r2SCAN predicts that Mo substituting for Ti at the (131) twin boundary in C54 TiSi2 (substituting for Ti 0.4 Å from the boundary plane, one solute atom per 0.73 nm², with a the shortest axis and c the longest) (remark: not checked against measurements) has a segregation energy relative to a substitutional site in bulk TiSi2 (negative = favorable segregation) of 0.07 eV. PBEsol predicts that substitutional Ru on a Ti site at the C54 TiSi2(001)/bcc Ta(110) coincidence interface (1.18 nm²/solute atom, surface cells 6:15, twist θ = 10.7°, ε(Ta) = 1.6% and 0.2%, a < b < c) (remark: not checked against measurements; an idealized interface, with no sites tried inside the Ta) has an energy change on moving the solute from a substitutional site in bulk TiSi2 to the most stable segregation site of -0.76 eV.